Simulation summary

We ran LAK on r2SCAN geometries on an O atom (bonded to 1 Ga and 3 Zn; 3.32 Å from the defect) at an O vacancy holding one H (charge -1; as H on metal; the missing O was bonded to 2 Ga and 1 Zn; nearest metals Zn at 1.7 Å, Ga at 1.9 Å, Zn at 2.5 Å, Zn at 3.0 Å and Ga at 3.1 Å) in amorphous Ga-Zn oxide (Ga:Zn = 1:1) (remark: such values missed their lab check; a learned potential made the glass; metals trap two of the electrons; includes a lasting rearrangement of the glass) and found that its nuclear quadrupole coupling constant C_Q of ¹⁷O is 3.06 MHz. We ran optB88-vdW//rev-vdW-DF2 on the transfer of one oxygen atom from N₂O* to the surface, leaving N₂*, on Mo(110) initially covered with 2.3 EtCp groups/nm² (in-plane cell area 1.75 nm²) (remark: the same calculation in rev-vdW-DF2 missed its lab check on clean surfaces' barriers) and found that its reverse activation energy relative to the separately adsorbed products is 2.65 eV and its apparent activation barrier, referenced to the gas-phase reactant is -3.24 eV. We ran rev-vdW-DF2 on the reaction Hf(MeCp)* → Hf(cyclo[C(CH2)CHCHCHCH])* + H* on Si-terminated HfSi(210) (axes b < c < a) (remark: this method missed its lab check; the barrier may be too low, as DFT didn't follow the whole path) and found that its E_a from the adsorbed reactant is 0.71 eV. When a Ge3≡Ge• dangling bond near the Al₂O₃/Ge(001) interface (0.6 Å into the Ge from interface 2, the lower (001) face of Ge against Al2O3, total charge -1, reaction: Ge-H + H in a bond of the channel → bare Ge + H2) is calculated with hybrid DFT (HSE06) (remark: one path at one site in one model; the bonds that change differ from those named; the products have a lower arrangement; not checked against measurements), the activation energy for the reverse reaction, E_a,r is 1.18 eV and the reaction energy, ΔE is -0.53 eV. We ran HSE06 + a hydrogenic model with r2SCAN's band mass on a substitutional magnesium impurity at the gallium site (Mg_{Ga}) in Ga₇AlAs₈ (F-43m) (ordered alloy, 24g Wyckoff site, 4-fold As coordination, average bond length 2.46 Å) (remark: spin-orbit coupling matters here, and is left out; not checked against measurements) and found that its (0/-1) level relative to the valence band maximum is 0.04 eV and its (0/-1) level's depth below the conduction band minimum is 1.45 eV. We ran DFT (r2SCAN) on Ti segregated to the coincidence interface between Cu(111) and Al-terminated wurtzite AlN(0001) (1 solute per 0.72 nm², 13:9 surface unit cell match, twist angle 13.9°, AlN strain -2.2% and -2.2%) (remark: not checked against measurements; an idealized interface, with no sites tried inside the AlN; the conductor would break within itself first; includes a transfer of charge that parted faces wouldn't have) and found that its free-surface segregation energy of a solute from a substitutional site in bulk Cu to the AlN fracture surface (negative if bound) is 1.24 eV. We ran HISS on V_Si near the interface of SiO₂ on polar 4H-SiC surfaces (interface model 3) (Si-face (0001) 4H-SiC/SiO₂ interface 1, 0.6 Å into the 4H-SiC, 3C+1O coordination) (remark: one site in one model; the defect moves or rebonds away from this site; includes a wider rearrangement of the stack; the same calculation in HSE06 missed its lab check) and found that its (0/-2) charge transition level above the VBM of 4H-SiC is 2.65 eV. When Pt on Al's site in α-Al2O3 (R-3c) (charge 0, spin 1/2, about C1 symmetry, nucleus: O with 3 Al at 1.80 to 1.92 Å and 1 Pt at 2.14 Å, 2.14 Å from the atom with the most spin) is calculated with hybrid DFT (HSE06), the ¹⁷O A-tensor eigenvalue of smallest magnitude is -76.2 MHz, the principal component of A(¹⁷O) with the second-largest magnitude is -76.3 MHz, the largest-magnitude principal value of the ¹⁷O hyperfine tensor is -150 MHz and the core spin-polarisation contribution to A_iso(¹⁷O) is 19.1 MHz. When an O atom (bonded to 1 In, 1 Ga and 1 Zn; 3.39 Å from the defect) at an O vacancy holding one H (charge -1; as H on metal; the missing O was bonded to 3 In; nearest metals In at 1.7 Å, In at 1.8 Å, In at 2.2 Å, Zn at 3.1 Å and In at 3.2 Å) in amorphous InGaZnO4 is calculated with LAK on r2SCAN geometries (remark: such values missed their lab check; a learned potential made the glass; it may ionize in a larger cell; metals trap two of the electrons, and in HSE06 such forms are almost never as stable as charge +1), the nuclear quadrupole coupling constant C_Q of ¹⁷O is 3.97 MHz. We ran r2SCAN ΔSCF on r2SCAN+rVV10 geometries on an O atom (bonded to C) of intact adsorbed CO on clean (101) face of TiO₂ in the anatase structure (coverage 0.86 × 10¹⁴ cm⁻²) (remark: not checked against measurements; less sure, as electrons probably drifted into a level that the hole pulls down) and found that its O 1s core-level shift (CLS) from the line of O bound to C in gas-phase CO is -1.41 eV and its screening contribution to the O 1s binding energy shift with respect to O bound to C in gaseous CO is -2.46 eV. When an O atom (bonded to 3 Ga; 3.04 Å from the defect) at interstitial H (charge -1; as H on metal; nearest metals Ga at 1.7 Å, Ga at 1.8 Å, Ga at 2.8 Å, Ga at 3.0 Å and Ga at 3.6 Å) in amorphous Ga-Zn oxide (Ga:Zn = 5:1) is calculated with DFT (r2SCAN) (remark: such values missed their lab check; a learned potential made the glass; usually not the lowest form at this charge; includes a lasting rearrangement of the glass), the nuclear quadrupole coupling constant C_Q of ¹⁷O is 4.93 MHz and the quadrupolar asymmetry parameter η_Q is 0.52. We ran rev-vdW-DF2 on a 5-atom Ru cluster on Si(111), with one CH3 on each top Si atom (lowest form found, unreacted with the surface) (remark: the same calculation in r2SCAN+rVV10 missed its lab check; may include a change of the surface itself; an atom lies within the surface; the lowest form lies wholly beneath the top layer; the flat form isn't level) and found that its excess energy per atom relative to the bulk metal is 0.81 eV, its binding energy per atom relative to free atoms (positive = bound) is 6.35 eV and its fragmentation energy into adsorbed clusters of 3 and 2 atoms is 2.90 eV. When (Zn, Zr)-codoped w-AlN with Zn on 8.33% and Zr on 8.33% of cation sites ((0001) thin film, in-plane biaxial strain +1%, one Al₄₀Zn₄Zr₄N₄₈ quasirandom supercell, homogeneous ferroelectric switching along the path through the planar h-BN-like configuration) is calculated with DFT (r2SCAN) (remark: not checked against measurements), the energy barrier to polarisation reversal, ΔE_b is 297.8 meV per formula unit, the energy of the switched state relative to the initial state, with the dopant sites unchanged is 0.0 meV per formula unit and the spontaneous polarization P_s (half the switched charge along c) is 120.0 μC/cm2. We ran B3LYP-D4/C-PCM on the first intermediate in the aqueous cleavage of the Si-N bond of Si(NHSiH3)2F-NHSiH3 (a cluster model of silicon nitride) by water (helped by acetic acid) (3 further explicit waters, etchant at 1 mol/L, associative path; at this point: adduct) and found that its distance between the central Si and the leaving N is 1.749 Å, its Si–O bond distance (new bond) is 1.930 Å and its bond angle between the newly attached and departing groups is 90 deg. When the transition state for diffusion of N into the Al-terminated γ-TiAl(110) surface (indices of the four-atom cell, 1.5 N atoms/nm², between its most stable site on the surface and that up to 2.15 Å deep) is calculated with rev-vdW-DF2, the z(N) − z(top atoms of clean surface) is -1.40 Å, the N–Ti NN distance is 1.84 Å, the N–Al NN distance is 1.90 Å and the net Bader charge of N is -1.97 e. When an ordered monolayer of the alkene C20H40 (C-H* + R-CH=CH2 → C-CH2CH2R*, R = octadecyl) on H-terminated diamond(111), with one H on each top C atom (4.56 molecules per square nanometre, with 1 in the computational cell) is calculated with optB88-vdW on rev-vdW-DF2 geometries (remark: not checked against measurements), the reaction energy per molecule relative to the uncoated surface and gas-phase molecules (negative = favorable) is -2.47 eV. We ran DFT (r2SCAN) on yttrium diffusion via vacancies in ruthenium monosilicide (RuSi) (Pm-3m) (on the Si sublattice, in a pair with one Si vacancy) (remark: not checked against measurements) and found that its vacancy–solute binding energy, positive for attraction is -0.08 eV. We ran optB88-vdW//rev-vdW-DF2 on the decomposition of surface-bound Ir(CH₂CHCH₂)₃ to surface-bound Ir(CH₂CHCH₂)₂(CH₂CHCH) and H on Ir(211) with 7.7 coadsorbed O atoms per nm² (in-plane cell area 1.82 nm²) (remark: the same calculation in rev-vdW-DF2 missed its lab check on clean surfaces' barriers; it binds differently on the clean surface) and found that its transition-state energy relative to that on the clean surface, both referenced to the gas phase is 3.85 eV. We ran r2SCAN+rVV10 on one Kr atom in hydrogenated a-Si containing 10 atomic percent hydrogen (represented by H₁₂Si₁₀₈) (at one cell's bottleneck, in a ring of 11 Si atoms, centred 1.74 Å from the nearest atom of the undisturbed glass, closest contact Kr to H 2.46 Å, at the transition state) (remark: a learned potential made the glass; bonds of the glass change) and found that its net Bader charge of the krypton atom is -0.06 e, its maximum atomic displacement of the glass is 2.13 Å and its strain energy stored in the glass is 2.75 eV. We ran DFT (r2SCAN) on tin diffusion via vacancies in hafnium carbide (HfC) (Fm-3m) (on the Hf sublattice, in a pair with one Hf vacancy) (remark: not checked against measurements; a lower resting form isn't counted; a lower path may be missing; activation energies built on it missed their lab check) and found that its 3D migration barrier is 5.60 eV and its maximum saddle-point energy of the dopant-moving jumps, with the lowest dopant–vacancy pair as zero is 2.16 eV. When a free-standing ZrO₂ slab (parent phase: polar orthorhombic Pca21, orientation: (101), cation layers: 8) (polar c axis, +1.5% in-plane biaxial strain, 1 OH⁻ on the P+ face and 1 H⁺ on the P− face per 38 Å²) is calculated with r2SCAN+rVV10 (remark: not checked against measurements; the bare film is only metastable; sensitive to the arrangement of H), the IP − IP_bare (each from the bulk valence band edge and averaged over both faces) is 0.08 eV. We ran HISS on a substitutional iridium impurity at the zinc site (Ir_{Zn}) in wurtzite zinc oxide (P6₃mc) (spin state with total moment 1 μB for defect charge +2 and 2 μB for defect charge +1) (remark: the carrier changes its orbital on the way; from an extrapolated curve; such barriers missed their lab check, and real ones can be far lower) and found that its classical barrier to hole trapping by the defect in charge state +1, from configuration-coordinate curves is 0.09 eV. When wurtzite GaN alloyed with Cr at 16.7% of the cation sites (fully relaxed, single Ga₄₀Cr₈N₄₈ SQS) is calculated with HSE06 on r2SCAN+rVV10 geometries (remark: this method missed its lab check), the calculated band-gap energy (counting any defect levels) is 1.35 eV. We ran HSE06 on r2SCAN geometries on a Ga atom (bonded to 4 O; 3.81 Å from the defect) at an O vacancy with one H 2.2 Å away (charge -1; as H on metal; the missing O was bonded to 2 In and 1 Zn; the metals nearest to the vacant site are Zn at 1.7 Å, In at 2.0 Å, In at 2.4 Å, Zn at 2.9 Å and Ga at 3.5 Å) in amorphous 2:1:2 indium-gallium-zinc oxide (remark: such values missed their lab check; a learned potential made the glass; metals trap two of the electrons, and in HSE06 such forms are almost never as stable as charge +1) and found that its ⁷¹Ga quadrupolar coupling constant C_Q is -14.3 MHz.